First-principles data

r2SCAN+rVV10 gives a zero-bias MIM junction of FE Hf0.5Zr0.5O2(001) (Pca2_1) with W(110) on both sides (8 cation planes thick, ordered alloy, bcc W strained to fit the film, abrupt single-domain model, polarization counted from cubic fluorite, with La in place of all the outermost cations and 1/2 O removed for each outermost cation at its top interface, polarized away from the top interface, at the interface that the polarization points away from) (remark: not checked against measurements; the film reconstructed here) an area-normalised count of contacts from film oxygen to electrode tungsten of 12.6 per nm², a d_min(O_film–W_electrode) of 1.98 angstrom, a mean interfacial bond length between film O and electrode W of 2.13 angstrom, an area-normalised count of contacts from film lanthanum to electrode tungsten of 30.3 per nm², a d_min(La_film–W_electrode) of 3.21 angstrom and a mean interfacial bond length between film La and electrode W of 3.82 angstrom.